GeSi3 (space group P-4m2, #115), K dopant on a Si site (K(Si)), an ordered alloy, on the 2g site with 2 Si + 2 Ge neighbours at a mean 2.38 Å by r²SCAN with HSE06 band edges (remark: this method missed its lab check) -> most positive stable charge state 1 e, lowest charge state that is stable 0.00 e
non-crystalline InGaZnO4 formed by cooling at 270 kelvin per picosecond, O atom (bonded to 2 In and 1 Ga; 3.17 Å from the defect) at an O vacancy holding one H (charge -1; as H on metal; the missing O was bonded to 2 In and 1 Ga; nearest metals In at 1.8 Å, Ga at 2.1 Å, In at 2.4 Å, In at 3.5 Å and Ga at 3.5 Å) by HSE06 on r²SCAN geometries (remark: such values missed their lab check; a learned potential made the glass; it may ionize in a larger cell; metals trap two of the electrons, and in HSE06 such forms are almost never as stable as charge +1) -> ¹⁷O quadrupolar coupling constant C_Q 4.84 MHz
dissociative attachment of an electron to an isolated BCl2(NSi2H6) molecule to give atomic chlorine and the rearranged anion BCl(NSi2H6)⁻ by CCSD(T)//ωB97X-D3(BJ) (remark: not checked against measurements) -> reaction threshold energy from thermochemistry at 0 K 2.45 eV
an isolated pair of neutral Co and Tl atoms, lowest electronic state found, relative to the separate atoms by scalar-relativistic LDA (remark: not checked against measurements; lacks spin-orbit coupling, which matters here) -> potential energy of interaction with the atoms 1 Å apart 178.8 eV, potential energy of interaction with the atoms 1.1 Å apart 114.7 eV, potential energy of interaction with the atoms 1.2 Å apart 73.57 eV, potential energy of interaction with the atoms 1.3 Å apart 46.11 eV, potential energy of interaction with the atoms 1.4 Å apart 28.59 eV, potential energy of interaction with the atoms 1.5 Å apart 17.42 eV
pair of neutral Al and Zr atoms in vacuum, lowest electronic state found, relative to the separate atoms by scalar-relativistic LDA (remark: not checked against measurements) -> potential energy of interaction with the atoms 1.1 Å apart 68.48 eV, potential energy of interaction with the atoms 1.2 Å apart 44.51 eV, potential energy of interaction with the atoms 1.3 Å apart 28.73 eV, potential energy of interaction with the atoms 1.4 Å apart 18.50 eV, potential energy of interaction with the atoms 1.5 Å apart 11.63 eV, potential energy of interaction with the atoms 1.6 Å apart 7.027 eV
amorphous Y2O3, one H2O molecule, at one cell's lowest site, centred 2.45 Å from the nearest atom of the undisturbed glass, closest contact H to O 1.54 Å by r²SCAN+rVV10 (remark: not checked against measurements; a learned potential made the glass; for the intact gas, which may also react with the glass) -> E_sol (vs. free gas, < 0 if bound) -1.25 eV, change in zero-point energy on dissolution 0.09 eV
OH adsorbed on fluorinated bixbyite In2O3(111), with 3.4 bridging F per nm², coverage 0.56 per nm², intact by r²SCAN+rVV10 -> substrate deformation energy E_def,sub 0.42 eV, adsorbate distortion energy 0.00 eV, interaction energy of the deformed adsorbate and surface -1.72 eV, nonlocal dispersion component of E_ads -0.13 eV, ΔZPE of adsorption 0.12 eV, highest normal-mode wavenumber of the adsorbate in the harmonic approximation 3701 cm-1
amorphous Al2O3 layer between (110)-oriented molybdenum electrodes with an additional 6.2 oxygen atoms per square nanometre, Al atom (bonded to 6 O at 1.88 to 2.02 Å; 3.0 Å into the amorphous Al2O3 from the electrode's outer plane) in a stack by r²SCAN ΔSCF (remark: atoms' shifts narrowly missed their lab check; one small model of the interface; the stack has a lower, rebuilt form; the shift's zero is unsure by a few tenths of an eV; the frozen core made Al's shifts 12% off in test molecules) -> Al 2p CLS vs. mean BE in a-Al2O3 at 3–5.5 Å from the metal -0.12 eV
one Zn atom on free-standing monolayer 1H-MoSe2 with two Se vacancies, one in each face and as close as they can be by r²SCAN+rVV10 (remark: not checked against measurements; assumes that the spin changes freely) -> activation energy for penetration of the sheet from the site where it lands 2.00 eV
polar orthorhombic (Pca21) Hf0.5Zr0.5O2 with Sr on 3.12% of the cation sites and compensating vacancies on 1.56% of the O sites, (001) film at +2% biaxial strain, one quasi-random Zr16Hf15SrO63 cell, single domain, axis 1 the long one and 3 along the polarization as counted from fluorite by DFT-LDA (remark: not checked against measurements) -> elastic stiffness C11 309 GPa, elastic stiffness C22 361 GPa, elastic stiffness C33 339 GPa, elastic stiffness C23 112 GPa, elastic stiffness C13 98 GPa, elastic stiffness C12 105 GPa
neutral hydrolysis of the Ge–H bond of SiGe in aqueous media (cluster model: Ge(GeH3)2(SiH3)–H), 3 further explicit waters, in pure water, direct path with no adduct by PBE0-D3(BJ)/SMD//B3LYP-D4 (remark: this method missed its lab check) -> G(reactant complex) − G(separated reactants) at 25 °C 20.8 kJ/mol, free energy barrier measured from the isolated reactants at 25 °C for forming Ge–O and breaking Ge–H with 4 H transfers 187.0 kJ/mol, free energy of the product complex with respect to the isolated reactants at 25 °C 29.5 kJ/mol
Gd,Si-codoped m-HfO2 (P21/c), 6.25% Gd and 3.12% Si per cation site, compensating V_O on 1.56% of O sites, stress-free, one quasi-random Hf29Gd2SiO63 cell by r²SCAN+rVV10 -> effective coordination number around Gd 6.6, mean bond length at Gd sites 2.274 angstrom, effective coordination number around Hf 6.5, mean bond length at Hf sites 2.119 angstrom, effective coordination number around Si 4.0, mean bond length at Si sites 1.677 angstrom
W (space group Im-3m, #229), under a constant hydrostatic tension of 2 GPa, in shear on (112) along [-1-11], other stresses relaxed, stress and strain counted from the hydrostatic state by RPBE (remark: not checked against measurements) -> ideal shear strength (ISS) taken as the first peak in true stress 16.4 GPa, engineering shear strain at peak shear stress 17.5 %
Ga2O3 (amorphous), O atom (bonded to 3 Ga; 3.95 Å from the defect) at interstitial H (charge -1; as a hydroxyl; nearest metals Ga at 2.4 Å, Ga at 2.7 Å, Ga at 2.8 Å, Ga at 2.9 Å and Ga at 3.1 Å) by DFT (r2SCAN) (remark: such values missed their lab check; a learned potential made the glass; metals trap two of the electrons, and in HSE06 such forms are almost never as stable as charge +1) -> ¹⁷O quadrupolar coupling constant C_Q 5.14 MHz, quadrupolar asymmetry parameter η_Q 0.52
Ru(0001)-(2×2)-O (0.25 ML, hcp sites) after adsorption of 11.9 F/nm², removal of one surface atom as RuOF4(g), 1.01 nm² cell by rev-vdW-DF2//r²SCAN+rVV10 (remark: not checked against measurements; a rebuilt layer, which a real surface needn't reach; an upper bound) -> lowest removal energy found among the sites, with any ligands supplied by the surface 2.42 eV
a-InZnO (In:Zn = 1:3), nearest metal to an H on metal at interstitial H (charge -1) by LAK ΔSCF on r²SCAN geometries (remark: not checked against measurements; a learned potential made the glass; without the cell's charged background, about 0.2 eV higher per unit of positive charge; some sites include a lasting rearrangement of the glass; most sites probably have a lower form) -> average Zn 2p binding energy shift for 15 sites occupied by Zn, with respect to the Zn average in the defect-free film 0.08 eV, min. ΔBE(Zn 2p) (15 Zn sites, vs. mean Zn BE of the defect-free film) -0.30 eV, highest Zn 2p core-level shift among 15 Zn sites, relative to the mean Zn 2p binding energy of the defect-free film 0.34 eV, mean Zn 2p binding-energy shift of the 10 sites coordinated by 3 O and 1 H, referenced to the mean for Zn in the defect-free film 0.17 eV, mean Zn 2p binding-energy shift of the 4 sites coordinated by 4 O and 1 H, referenced to the mean for Zn in the defect-free film -0.08 eV